DFT results

With EAM (force field), we obtain for Pt2NiCu9 (P-3m1) (remark: without LO-TO splitting) a highest zone-center phonon frequency of 288 cm-1. Calculations on hexagonal barium calcium arsenide (BaCaAs2) (P-6m2) with PET-OMat-S+D3(BJ) (machine-learned potential) (remark: without LO-TO splitting) yield a highest zone-center phonon frequency of 208 cm-1.